Calculated properties

r2SCAN+rVV10 gives a shorted ZnO thin-film capacitor (wurtzite structure, (0001) orientation) with WN(0001) electrodes terminated by tungsten (8 cation planes thick, NiAs-type WN strained to fit the film, single domain, planes counted from the interface that the polarization points away from) (remark: not checked against measurements; an interface reacted) an out-of-plane polar cation-anion offset in cation plane 1 of 2.28 Å, an out-of-plane polar cation-anion offset in cation plane 2 of 0.60 Å, an out-of-plane polar cation-anion offset in cation plane 3 of 0.60 Å, an out-of-plane polar cation-anion offset in cation plane 4 of 0.59 Å, an out-of-plane polar cation-anion offset in cation plane 5 of 0.59 Å and an out-of-plane polar cation-anion offset in cation plane 6 of 0.58 Å.
hybrid DFT (HSE06) predicts that interstitial hydrogen near the interfaces of SiO₂ with the two polar faces of GaN (1.6 Å into the amorphous SiO2 from interface 1, the Ga face, (0001), of GaN against SiO2, bonded to 1 O at charge +1, bonded to 1 Ga at charge -1, Fermi level at the VBM of GaN, against H2 molecules) (remark: one site in one model; not checked against measurements) has a formation energy (charge +1) of -2.53 eV and a formation energy (charge -1) of 2.43 eV.
rev-vdW-DF2//r2SCAN+rVV10 gives the (111) surface of cubic bixbyite Y₂O₃, initially clean, after substitution of 2 Br for each of 6.2 O atoms per nm² (simulation cell with a 1.94 nm² cross-section parallel to the surface) (remark: a rebuilt layer, which a real surface needn't reach) a shift of the vacuum level from the unmodified surface (against the potential deep in the slab) of 2.22 eV.
r2SCAN+rVV10 predicts that the etch step (*Ge)GeH2(OH) + HF(g) → *GeH + GeH2F(OH)(g) (HF breaking the last Ge-Ge back bond) on (111)-oriented germanium in which every top surface atom carries one H atom (computational cell spanning 1.25 nm² in the surface plane) (remark: its k-points omit Γ, so the gap may be too wide) has a highest occupied level of the slab (before the step, relative to vacuum) of -4.89 eV, a lowest unoccupied level of the slab (before the step, relative to vacuum) of -3.41 eV and a highest occupied level of the slab (after the step, with any gaseous product gone, relative to vacuum) of -4.69 eV.
ωB97M-V/SMD//B3LYP-D4 gives the second transition state in the aqueous cleavage of the Si-O bond of Si(OH)3-OSi(OH)3 (a cluster model of SiO2) by acid hydrolysis with H3O⁺ (6 further explicit waters, etchant at 1 mol/L, associative path; at this point: Si-O breaks and 2 H transfers) a Si-O Wiberg bond order (bond to the leaving group) of 0.34, an intrinsic atomic orbital charge on the central Si of 1.89 e and an intrinsic atomic orbital charge on the leaving O of -0.87 e.
HSE06 on r2SCAN geometries predicts that a Ga atom (bonded to 4 O; 3.82 Å from the defect) at an O vacancy (charge 0; the missing O was bonded to 1 In and 2 Ga; nearest metals Ga at 1.5 Å, In at 1.5 Å, Ga at 2.5 Å, Ga at 3.3 Å and In at 3.4 Å) in amorphous In-Ga-O with In:Ga = 1:2 (remark: such values missed their lab check; a learned potential made the glass) has a quadrupole coupling C_Q of ⁷¹Ga of 11.0 MHz.
r2SCAN with half a core hole predicts that an O atom (neighbours Zn at 1.87 Å (which has 3 O), Zn at 1.98 Å (4 O), Zn at 2.04 Å (4 O), Zn at 2.07 Å (5 O); 2.93 Å from the defect) at an O vacancy (charge +2; the missing O was bonded to 2 Ga and 1 Zn; nearest metals Ga at 1.4 Å, Zn at 2.2 Å, Ga at 2.5 Å, Zn at 2.7 Å and Zn at 2.8 Å) in In-Ga-Zn oxide (amorphous, 2:1:3 metal atomic ratio) (spectrum broadened by 1 eV, photon energies calibrated using the experimental ZnO peak) (remark: such values missed their lab check; a learned potential made the glass; includes a lasting rearrangement of the glass) has an onset of the O K-edge absorption (where the cross-section reaches 0.25 Mb) of 531.90 eV, a centroid of the O K-edge absorption (over 528 to 548 eV) of 538.83 eV, a peak energy of the O K-edge absorption (1st of 3 peaks) of 533.5 eV, a peak energy of the O K-edge absorption (2nd of 3 peaks) of 536.1 eV and a peak energy of the O K-edge absorption (3rd of 3 peaks) of 543.1 eV.
harmonic transition-state theory on rev-vdW-DF2 gives the reaction SiH2I2* → SiHI2* + H* on Ru/Si-terminated CsCl-type RuSi(110) precovered with 7.2 Cl per nm² (0.97 nm² cell) (remark: this method missed its lab check on clean surfaces' barriers; the surface itself rearranges; the layer rearranges into a higher form than its reference, and a lower one may exist; any barrier to entering the layer is left out) a log10 of the reaction probability per collision from the gas (300 °C, if the layer doesn't block it) of -5.5.
r2SCAN on HSE06 geometries predicts that the gallium-nickel pair (Ga_{Si}–Niᵢ) in Si (charge 0, spin 1/2, about Cs symmetry, nucleus: Ni with 5 Si at 2.31 to 2.36 Å and 1 Ga at 2.37 Å, part of the defect and with the most spin) (remark: transition-metal guests' couplings missed their lab check; much of the isotropic part may be the PAW potential's error; the orbital term is left out, and may be large) has an isotropic ⁶¹Ni hyperfine coupling a of 39.4 MHz.
PBEsol ΔSCF on HSE06 geometries gives a Si atom (bonded to 1 F at 1.57 Å and 3 O at 1.60 to 1.61 Å; bonded to the added F; 5.6 Å into the amorphous SiO2 from the other interface) at an O vacancy with added F (charge +1; 5.7 Å into the amorphous SiO2 from the interface) in a stack of amorphous SiO2 on amorphous InGaZnO4 (remark: atoms' shifts narrowly missed their lab check; one small model of the interface; the frozen core made Si's shifts 12% too large in test molecules) a core-level Si 2p binding-energy shift (relative to the mean line inside the amorphous SiO2 without the defect) of 0.33 eV, an initial-state part of the Si 2p shift (relative to the mean line inside the amorphous SiO2 without the defect) of 0.18 eV and a final-state (screening) part of the Si 2p shift (relative to the mean line inside the amorphous SiO2 without the defect) of 0.15 eV.
harmonic transition-state theory on optB88-vdW//rev-vdW-DF2 predicts that the reaction Rh(CH2CHCH2)(CO)2* → Rh(CO)2* + CH2CHCH2* on Rh(211) precovered with 11.2 H per nm² (1.07 nm² cell) (remark: the same calculation in rev-vdW-DF2 missed its lab check on clean surfaces' barriers; may be too fast, as any rise to the separated fragments isn't counted) has a log10 of the forward rate constant in s⁻¹ (200 °C) of 9.7, a log10 of the forward rate constant in s⁻¹ (300 °C) of 10.4, a log10 of the forward rate constant in s⁻¹ (400 °C) of 10.9 and a log10 of the reaction probability per collision from the gas (300 °C, if the layer doesn't block it) of 0.0.
rev-vdW-DF2 gives Pt_3 cluster on the clean InP(110) surface (lowest-energy structure found, surface reactions included) (remark: the same calculation in r2SCAN+rVV10 missed its lab check; may include a change of the surface itself; an atom lies within the surface; it reacts with the surface, and a lower structure may well be missing) an energy per atom relative to the bulk metal of -0.26 eV.
DFT (r2SCAN) gives the 14 non-hydroxyl O atoms (those within 4 Å of the defect) at interstitial H (charge +1; as a hydroxyl; nearest metals Zn at 2.4 Å, In at 2.5 Å, Zn at 2.7 Å, In at 2.8 Å and Ga at 2.8 Å) in In-Ga-Zn oxide (amorphous, 3:1:2 metal atomic ratio) (remark: not checked against measurements; a learned potential made the glass; without the cell's charged background, about 0.2 eV higher per unit of positive charge) a mean initial-state O 1s binding-energy shift (relative to the same atoms without the defect) of 0.11 eV.
r2SCAN+rVV10 predicts that a single Pd adatom at a B step (with a triangular microfacet) of Hf(0001) (remark: the slab's magnetism may be an artefact) has an energy at the step's foot relative to the terrace of -0.417 eV.
ωB97M-V/SMD//B3LYP-D4 predicts that Si(SiH₃)₃-Br + H2O (aqueous Si-Br cleavage assisted by HF, cluster model of halogen-etched Si) (1 M etchant, 3 more waters treated explicitly, associative channel) (remark: this method missed its lab check; no saddle was found, so a constrained structure stands in for it) has an electronic energy of the first transition state relative to the separated reactants (Si-O forms) of -30.3 kJ/mol.
rev-vdW-DF2 gives Si₂H₆ adsorbed on a silicon-terminated C54 TiSi₂(111) surface already carrying 1.7 C₆H₆ per square nanometer (1.82 nm² of surface per periodic cell) (remark: this method missed its lab check on clean surfaces; an adsorbed state may be short-lived; it may split as it lands) an adsorption energy (negative if bound) of -0.71 eV.
r2SCAN molecular dynamics gives the recoil ejection of Cu from the surface of clean Cu(100) surface after addition of 3.9 Cl/nm² (θ = 0° kick along the outward normal to Cu, 5.417 eV, anchored by 8 Cu-Cu and 1 Cu-Cl bonds, 1.69 Å below the highest atom, 1.01 nm² cell, 0 K, single trajectory) a gain in potential energy (at 137.19 fs) of 4.48 eV and a gain in potential energy (at 181.85 fs) of 4.60 eV.
hybrid DFT (HSE06) predicts that the gallium-nitrogen pair (GaHf–NO) in hafnium zirconium oxide HfZrO₄ [No. 7] (polar orthorhombic phase, Hf and Zr in alternate (001) planes, charge -1, spin 1/2, on the O site with 2 Hf and 1 Zr at a mean 2.11 Å, about C1 symmetry, nucleus: O with 2 Hf at 2.03 to 2.16 Å and 1 Zr at 2.16 Å, 2.68 Å from the atom with the most spin) (remark: this charge is never the stable one) has a principal ¹⁷O hyperfine value (smallest in size) of -7.93 MHz, a principal ¹⁷O hyperfine value (middle in size) of -8.03 MHz, a principal ¹⁷O hyperfine value (largest in size) of -30.5 MHz and a core-polarization part of the isotropic ¹⁷O hyperfine coupling of 6.06 MHz.
ωB97M-V/SMD//B3LYP-D4 with no outer waters predicts that aqueous [AsO2(C6H4O2)]³⁻ (trigonal pyramidal, singlet, ligand bound by 1 phenolic O; ligand, in any protonation state: catecholate) has a Wiberg bond order from As to the ligand's phenolic O of 0.47 and a Wiberg bond order from As to oxo of 1.03.
ωB97M-V/SMD//B3LYP-D4 predicts that B–O hydrolysis assisted by H₃PO₄(aq) in borosilicate glass modeled as the B(OH)F–OSi(OH)₃ cluster (1 M etchant, 3 more waters treated explicitly, associative channel) (remark: this method missed its lab check; no saddle was found, so a constrained structure stands in for it) has a Gibbs energy of the fourth transition state relative to the separated reactants (B-O breaks, 25 °C) of 37.3 kJ/mol.
ωB97X-D3(BJ) gives the transition state of the gas-phase protolysis SiF4 + CH3SH → SiF3SCH3 + HF (singlet path) a magnitude of the imaginary frequency of 910 cm-1 and a total Hirshfeld charge on the first reactant's atoms of -0.29 e.
ωB97X-D3(BJ) gives the gas-phase protolysis Ti(NH2)2CpCl + NH3 → Ti(NH2)3Cp + HCl an activation entropy at 298 K and 1 bar (from separated reactants, singlet path) of -125.5 J/(mol K) and a zero-point contribution to the activation enthalpy (from separated reactants, singlet path) of -6.7 kJ/mol.
PBEsol on r2SCAN geometries gives Hf impurity in niobium silicide NbSi₂ [No. 180] (chemical potentials bounded by the elemental phases or spontaneous vacancy formation, competing compounds not considered) (remark: the same calculation in r2SCAN missed its lab check; this route is in doubt) an equilibrium activation energy of diffusion by Nb vacancies, from its most stable site (Nb-rich) of 8.67 eV and an equilibrium activation energy of diffusion by Nb vacancies, from its most stable site (Si-rich) of 6.70 eV.
hybrid DFT (HSE06) gives a Si vacancy near the interface of SiO2 on relaxed Si0.5Ge0.5(001) (4.9 Å into the Si0.5Ge0.5 from interface 2, at a site bonded to 2 Ge + 2 Si) (remark: one site in one model; the defect moves or rebonds away from this site; its rebonding leaves an atom further out short of a bond; this method missed its lab check) a transition level above valence band of Si0.5Ge0.5 (0/-2) of 0.24 eV, a transition level below conduction band of Si0.5Ge0.5 (0/-2) of 0.69 eV, a transition level above valence band of amorphous SiO2 (0/-2) of 4.49 eV and a transition level below conduction band of amorphous SiO2 (0/-2) of 2.98 eV.
optB88-vdW//rev-vdW-DF2 predicts that the reaction Al(dmap)(CH3)* → Al(dmap)* + CH3* on Al-terminated NiAl(100) (dmap: 1-dimethylamino-2-propoxide) (remark: this method puts whole depositions too far uphill) has a reaction energy (each species adsorbed separately) of -0.36 eV.
DFT (PBEsol) gives the band of the up-and-down vibration of H bonded to three Ru (mixed with the in-plane vibration of H bonded to three Ru; one mode per cell) at the reacting site before the step SiH3* → SiH2* + H* (earlier: SiH4 dissociates at its bond to H) on bare (0001)-oriented Ru (cell covering 1.0 square nanometres) (remark: not checked against measurements; other bonds also changed, which the equation doesn't show) an infrared intensity (per cell, field normal to the surface) of 0.0 km/mol.
r2SCAN ΔSCF gives the beryllium-chlorine pair (BeGa–ClO) in monoclinic Ga₂O₃ (charge 0, on the Ga site with 4 O at 1.84 to 1.87 Å and the O site with 3 Ga at 1.84 to 1.94 Å, atom: Be with 3 O at 1.59 to 1.63 Å and 1 Cl at 2.21 Å, part of the defect) (remark: such values missed their lab check, which had only other elements) a core-level Be 1s binding-energy shift (relative to Be on Ga's site at charge -1) of 0.56 eV.
rev-vdW-DF2 predicts that the H₂O₂* → 2 OH* step on the Mo(110) surface at an EtCp precoverage of 2.3 per nm² (1.75 nm² of surface per periodic cell) (remark: this method missed its lab check on clean surfaces' barriers; any barrier to entering the layer is left out; no saddle, as the path falls straight to the products; the top lies below the separated reactants or products) has an energy of the proposed path's top relative to the gas-phase reactant of -0.52 eV.
HSE06 on r2SCAN geometries predicts that an O atom (bonded to 2 Ga and 1 Zn; 3.51 Å from the defect) at an O vacancy (charge +2; the missing O was bonded to 2 Ga and 1 Zn; nearest metals Ga at 2.0 Å, Zn at 2.1 Å, Zn at 2.7 Å, Ga at 3.2 Å and Ga at 3.2 Å) in In-Ga-Zn oxide (amorphous, 2:3:1 metal atomic ratio) (remark: such values missed their lab check; a learned potential made the glass; includes a lasting rearrangement of the glass) has a quadrupole coupling C_Q of ¹⁷O of 5.25 MHz.
PBEsol on r2SCAN geometries predicts that Ir migration by the vacancy mechanism in ZrSi2 [Cmcm] (on Si's site, paired with a vacancy of Si, axes c < a < b) (remark: not checked against measurements) has a solute-vacancy binding energy (positive if they attract) of -0.22 eV.
detailed balance with unit sticking on rev-vdW-DF2 gives adsorbed MoOI₂ on the Mo–Si-terminated t-MoSi₂(110) surface (t = tetragonal) (remark: this method missed its lab check on binding energies) a log10 of the desorption rate constant in s⁻¹ (200 °C) of -35.8, a log10 of the desorption rate constant in s⁻¹ (300 °C) of -26.2 and a log10 of the desorption rate constant in s⁻¹ (400 °C) of -19.4.
r2SCAN+rVV10 gives strontium- and hafnium-codoped wurtzite AlN, with 12.5% and 12.5% of cation sites occupied, respectively (relaxed lattice parameters and positions (zero stress), one Al₃₆Sr₆Hf₆N₄₈ SQS, no configurational averaging) an effective coordination number of N of 3.5 and a mean bond length of N of 1.929 Å.